{"compound": "tetragonal Sc5InSi2", "space_group": "No. 140", "method": "r²SCAN", "formation energy [eV/atom]": -0.68}